Calculated properties

Within ωB97M-V//PBE0-D3(BJ), gaseous Ru(nacnac)3 (nacnac: N,N'-dimethyl-2,4-pentanediiminato) is found to have a ground-state spin multiplicity of 2.